TlTi5S8 (C2/m) (+2.4% biaxial strain in the (001) plane, other dimensions held) was studied in r2SCAN (remark: doubtful: the average over energy may be far from the value at the Fermi level itself, and can even change the other way), where its density of electronic states g(E) within roughly 0.4 eV on either side of the Fermi level equals 0.655 states/eV per atom.
orthorhombic Mn2 Pd1 Pt1 (Pmmm) (uniaxial [100] strain of +3.6%, laterally clamped) was studied in PBE (remark: doubtful: the run may have ended in a false, metastable or unconverged electronic or spin state), where its density of electronic states g(E) within roughly 0.4 eV on either side of the Fermi level equals 0.476 states/eV per atom.